First-principles data

Q: What does PBE0 give for an oxygen interstitial (O$_\text{i}$) in monoclinic HZO (HfZrO$_4$) (Pc) (modeled as an ordered alloy)?
A: The metastable (+/0) level relative to the valence band maximum is 1.18 eV, the metastable (0/-) level relative to the valence band maximum is 3.28 eV and the metastable (-/2-) level relative to the valence band maximum is 2.12 eV.